First-principles data

We ran scalar-relativistic ωB97M-V on the Mo–Pt pair (neutral atoms, isolated) (lowest-energy state found, with respect to the isolated atoms) (remark: not checked against measurements) and found that its interaction energy ΔE_int at 0.35 Å is 10921.1 eV, its interaction energy ΔE_int at 0.4 Å is 7499.3 eV, its interaction energy ΔE_int at 0.45 Å is 5223.6 eV, its interaction energy ΔE_int at 0.5 Å is 3702.4 eV, its interaction energy ΔE_int at 0.6 Å is 2005.3 eV and its interaction energy ΔE_int at 0.7 Å is 1159.3 eV.
We ran r2SCAN on O trapped at a vacancy in Hf (space group P63/mmc) (remark: not checked against measurements; a site further from the vacancy may bind it more) and found that its base-10 logarithm of the number of vacancies per host atom needed to bind half of the oxygen atoms at 100 °C is -1.9, its base-10 logarithm of the number of vacancies per host atom needed to bind half of the oxygen atoms at 400 °C is -1.4 and its base-10 logarithm of the number of vacancies per host atom needed to bind half of the oxygen atoms at 800 °C is -1.2.
When a Cl atom (in Cl3Si; bonded to Si; Cl-Si 2.04 Å) of reacted SiCl4 (split into Cl3Si (on F) and Cl (on Al)) on AlN(0001) with 75% F coverage relative to the top-layer Al sites (adsorption density 1.00 nm⁻²) is calculated with HSE06 ΔSCF on r²SCAN+rVV10 geometries (remark: not checked against measurements; the slab has an unscreened polarization field; other products may be lower), the ΔBE(Cl 2p3/2) vs. Cl bonded to Si in SiCl4(g) is 0.39 eV.
When Cl on C's site in 4H-SiC (space group P63mc) (on the hexagonal site of C, net spin 1 μB at charge +2 and 0 μB at charge +1) is calculated with DD-r²SCAN (remark: the spin is unsure; such values missed their lab check), the vertical emission energy for radiative electron capture at charge state +2 is 0.76 eV, the E_opt (vertical), electron photoionization to the conduction band from charge +1 is 1.62 eV, the E_em^vert (h⁺ capture, initial q = +1) is 1.89 eV and the vertical excitation energy from the VBM to the defect level, initial charge state +2 is 2.74 eV.
We ran r²SCAN on r²SCAN+rVV10 geometries on one He atom in a-SiO2 (1 OH per 6 Si, Si36O75H6 supercell) (most stable site in a single supercell, center 2.98 Å from the nearest unperturbed host atom, shortest guest–host distance d(He–O) = 2.98 Å) (remark: not checked against measurements; the glass is a bond-switching model) and found that its insertion energy (from the gas phase, negative when bound) is 0.00 eV.
We ran LAK on r²SCAN geometries on a Ga atom (with a share of the trapped electrons; neighbours O at 1.86, 1.87 and 2.00 Å; nearest metal In at 2.77 Å; 1.63 Å from the defect) at an O vacancy (charge 0; the missing O was bonded to 1 In and 1 Ga; nearest metals In at 1.6 Å, Ga at 1.6 Å, In at 3.2 Å, Zn at 3.6 Å and Ga at 3.8 Å) in a-InGaZnO4 at a low density of 4.75 g/cm³ (remark: such values missed their lab check; a learned potential made the glass; the sign means little, as η is near 1) and found that its ⁷¹Ga quadrupolar coupling constant C_Q is -18.3 MHz and its quadrupole asymmetry parameter η is 1.
We ran rev-vdW-DF2 on AlFI3* on Al-terminated Al3Ti(110) and found that its net charge of the adsorbed species by Bader analysis is -0.86 e, its work function change upon adsorption at one adsorbate per 1.4 nm² is 0.42 eV and its ω_max of the adsorbate (harmonic) is 570 cm^-1.
When gas-phase OH elimination from ReO2(OH)⁻ yielding ReO2⁻ is calculated with ωB97M-V//ωB97X-D3(BJ) (remark: not checked against measurements), the dissociation energy at 0 K is 4.52 eV.
We ran r²SCAN+rVV10 on an unsupported 12-cation-layer (101) slab cleaved from ferroelectric o-ZrO2 (Pca21) (polar axis along c, 1×2 supercell, 1 O²⁻ transferred from the negative to the positive surface per 74 Å²) (remark: not checked against measurements) and found that its cation layer 7–8 spacing (numbering from the +P face) is 1.824 Å, its cation layer 8–9 spacing (numbering from the +P face) is 1.836 Å, its cation layer 9–10 spacing (numbering from the +P face) is 1.823 Å, its cation layer 10–11 spacing (numbering from the +P face) is 1.898 Å and its cation layer 11–12 spacing (numbering from the +P face) is 1.680 Å.
We ran r2SCAN on cleavage through a sheet of Ru on Pt sites in the (111) plane of Pt (space group Fm-3m) (Ru coverage 3.72 atoms nm⁻² or 1 per 4 primitive 1×1 cells, no net cell charge, cleavage through a 2.27 Å interlayer gap, Ru on the relaxed free surface after separation) (remark: a lower, probably false magnetic state was set aside) and found that its partial charge on ruthenium from Bader analysis is 0.44 e, its shortest Ru-Pt interatomic distance is 2.65 Å and its height h_Ru above the highest host surface atom is -0.17 Å.
We ran r²SCAN+rVV10//rev-vdW-DF2 on SiF3I adsorbed on Si/Ti-terminated C54-TiSi2(131) (axes a < b < c) (remark: the same calculation in rev-vdW-DF2 missed its lab check on binding energies) and found that its ΔG of adsorption at 200 °C and a pressure of 10 Pa, harmonic adsorbate model is 0.29 eV, its ΔG of adsorption at 300 °C and a pressure of 10 Pa, harmonic adsorbate model is 0.54 eV and its ΔG of adsorption at 400 °C and a pressure of 10 Pa, harmonic adsorbate model is 0.78 eV.
We ran HSE06 on r²SCAN geometries on an In atom (bonded to 4 O and 1 H; to 5 O without the defect; 1.90 Å from the defect) at interstitial H (charge -1; as H on metal; nearest metals In at 1.7 Å, In at 1.9 Å, In at 2.7 Å, In at 2.8 Å and In at 3.4 Å) in In-Zn-O in the amorphous phase (In:Zn at. ratio 1:1) (remark: such values missed their lab check, which had only other elements; a learned potential made the glass; usually not the lowest form at this charge) and found that its quadrupole coupling constant C_Q of ¹¹⁵In is 271 MHz.
When the gas-phase dissociative ionization e⁻ + TeH(SiH3) → Te(SiH3)⁺ + H + 2 e⁻ is calculated with r²SCAN-D4//ωB97X-D3(BJ) (remark: not checked against measurements), the thermodynamic energy threshold E_thr at 0 K is 11.20 eV.
When an interstitial H2 molecule in a-GaZnO with Ga:Zn = 1:5 is calculated with HSE06 (relaxed in HSE06) (remark: a learned potential made the glass; not checked against measurements), the site-to-site standard deviation of the lowest barrier for splitting H2 into one metal-bonded hydrogen and a hydroxyl group in a single hop (sites beside voids, charge 0) is 0.22 eV and the standard deviation of the lowest single-hop H2 migration barrier over void-adjacent sites in charge state 0 is 0.28 eV.
When F diffusing interstitially in Al3Sc (space group Pm-3m) (P_F2 = 1 bar, hypothetical dilute solution with compound formation suppressed) is calculated with r²SCAN + harmonic transition-state theory (remark: not checked against measurements; beyond the dilute limit, so only a formal value), the log₁₀ of the permeability Φ (atoms m⁻¹ s⁻¹) at 100 °C is 38.5, the log₁₀ of the permeability Φ (atoms m⁻¹ s⁻¹) at 400 °C is 29.7 and the log₁₀ of the permeability Φ (atoms m⁻¹ s⁻¹) at 800 °C is 25.6.
We ran rev-vdW-DF2 on CH3CH2CH2 adsorbed on the Al/Co termination of CoAl(110) and found that its net charge of the adsorbed species by Bader analysis is -0.59 e, its work function change upon adsorption at one adsorbate per 0.91 nm² is -0.57 eV and its ω_max of the adsorbate (harmonic) is 3008 cm^-1.
When SiMe3(NMe2) adsorbed on bare α-MoO3(010) (coverage 0.77 per nm², reacted: split into SiC4H12N (on O) and CH3O (with O from the surface, unbound), 1 Si-C bond opened) is calculated with rev-vdW-DF2//r²SCAN+rVV10 (remark: not checked against measurements; other products may be lower), the reactive adsorption energy from the gas (negative if exothermic) is -0.78 eV.
We ran r²SCAN+rVV10 on tricarbonyl(2,3-dimethylbutadiene)ruthenium adsorbed on TiN (100), bare (slab cell with a surface area of 1.16 nm²) and found that its nearest-neighbor distance from the molecule's O to surface Ti is 2.14 Å, its nearest-neighbor distance from the molecule's C to surface Ti is 2.27 Å, its percentage elongation of the most stretched C-O bond of the adsorbate is 6 % and its net QTAIM (Bader) charge of the adsorbed species is -1.29 e.
We ran HSE06 on r²SCAN+rVV10 geometries on Sc-substituted wurtzite GaN (41.7% cation-site substitution) ((0001) film, -3% epitaxial strain, one Ga28Sc20N48 SQS supercell) (remark: this method missed its lab check) and found that its computed energy gap (counting any defect levels) is 4.05 eV.
We ran r²SCAN-D4//ωB97X-D3(BJ) on the gas-phase dissociative ionization e⁻ + InH(OEt) → InH⁺ + OEt + 2 e⁻ (remark: not checked against measurements; a structure keeps a stray imaginary mode) and found that its thermodynamic energy threshold E_thr at 0 K is 9.75 eV.
When RhTe (space group P63/mmc) is calculated with PBEsol (remark: not checked against measurements), the λ is 0.594, the λ_tr along the a axis is 0.588, the transport electron-phonon coupling strength λ_tr for current along c is 0.795 and the ω_ln (log-averaged phonon frequency) is 11.3 meV.
We ran r2SCAN on the point defect Nb_i in CoSi2 (space group Fm-3m) and found that its defect relaxation volume (192-site supercell) is 17.9 Å^3, its d_min(defect–Si) is 2.51 Å and its QTAIM charge of the Nb defect atom is 1.00 e.
When H diffusing interstitially in TiSi (space group Pnma) (parallel to [010] (direction of maximum diffusivity), quantum tunneling not included) is calculated with r²SCAN + harmonic transition-state theory (remark: not checked against measurements), the log10 of the diffusion coefficient in m²/s at 100 °C is -15.2, the log10 of the diffusion coefficient in m²/s at 400 °C is -11.1, the log10 of the diffusion coefficient in m²/s at 800 °C is -9.2, the diffusion activation energy Q (from the slope of the Arrhenius plot at 400 °C) is 0.69 eV and the log10 of the diffusion pre-exponential factor D_0 (m²/s) at 400 °C is -5.9.
When interstitial O in Ru2Al3 (space group I4/mmm) is calculated with RPBE + defect scattering theory (remark: not checked against measurements), the direction-averaged residual resistivity per atomic percent in the dilute limit is 24.3 μΩ cm per at.%.